Calculated properties

BeZnPb2Sb3P (P1) / HSE06 / N(E) within ~0.2 eV of EF 0.044 states/eV per atom
Hf3CuAl3Si2 (P-62m, hexagonal) / SCAN+rVV10 / N(E) within ~0.2 eV of EF 0.282 states/eV per atom
CSi3 (Pmn2_1, orthorhombic) / mTASK / N(E) within ~0.2 eV of EF 0.068 states/eV per atom
Er2CuAu (Fm-3m) / r²SCAN / N(E) within ~0.2 eV of EF 1.770 states/eV per atom / mean magnitude of the group velocity on the Fermi surface 1.622 10⁵ m/s / spin polarization ratio near the Fermi energy -70.82 % / max. atomic spin moment ms 2.772 μ_B
Hf2Rh (I4/mcm, tetragonal) / r²SCAN / N(E) within ~0.2 eV of EF 1.120 states/eV per atom / isotropically averaged Drude plasma energy 3.622 eV / ωp (basal plane) 3.648 eV / ħω_p,c 3.569 eV / ρ0λ averaged over transport directions 12.00 10⁻¹⁶ Ω m² / ρλ figure of merit for basal-plane transport 11.24 10⁻¹⁶ Ω m²
Hf3NbCN3 (P3m1, trigonal), on the lattice of Hf3ZrCN3 / TPSS / N(E) within ~0.2 eV of EF 0.232 states/eV per atom
ScZr2Ge6 (P6/mmm) / SCAN+rVV10 / N(E) within ~0.2 eV of EF 0.526 states/eV per atom
Ca3Pd2 (Immm), on the lattice of Ca3Ag2 / r²SCAN / N(E) within ~0.2 eV of EF 0.523 states/eV per atom / isotropically averaged Drude plasma energy 4.072 eV / ρ0λ averaged over transport directions 18.48 10⁻¹⁶ Ω m²
CoZn3 (I4/mmm, tetragonal), on the lattice of CoPt3 / LDA / N(E) within ~0.2 eV of EF 0.738 states/eV per atom / mean magnitude of the group velocity on the Fermi surface 3.557 10⁵ m/s / max. atomic spin moment ms 0.000 μ_B
AgCu2Br4 (I-4) / GFN1-xTB (tight binding) / N(E) within ~0.2 eV of EF 2.053 states/eV per atom / isotropic shear modulus μ (Hill approximation) 5.41 GPa / aggregate Young's modulus Y (VRH) 14.28 GPa / elastic stiffness c11 17.43 GPa / elastic stiffness c12 11.27 GPa / elastic stiffness c13 10.81 GPa
BaLaAu2Zn2 (P-3m1, trigonal) / mBEEF / N(E) within ~0.2 eV of EF 0.610 states/eV per atom
FeCo2NiN (P4/mmm, tetragonal), on the lattice of FeCo2PdN / TM / N(E) within ~0.2 eV of EF 0.725 states/eV per atom / spin polarization ratio near the Fermi energy -66.68 % / max. atomic spin moment ms 2.683 μ_B
PdPt2Al3 (P4/mmm, tetragonal) / HSE06 / N(E) within ~0.2 eV of EF 0.261 states/eV per atom
half-Heusler MgPdSb (F-43m, cubic) / HSE06 / N(E) within ~0.2 eV of EF 0.352 states/eV per atom / mean magnitude of the group velocity on the Fermi surface 9.528 10⁵ m/s
Ag2SbS3 (Imm2) / r²SCAN / N(E) within ~0.2 eV of EF 0.266 states/eV per atom / isotropic shear modulus μ (Hill approximation) 9.55 GPa / aggregate Young's modulus Y (VRH) 26.22 GPa / VRH Poisson's ratio 0.374 / longitudinal wave speed cL in a polycrystal 3.064 km/s / S-wave velocity of the polycrystalline material 1.376 km/s
ZrTiPt (I4mm, tetragonal) / TASK / N(E) within ~0.2 eV of EF 0.496 states/eV per atom / mean magnitude of the group velocity on the Fermi surface 5.488 10⁵ m/s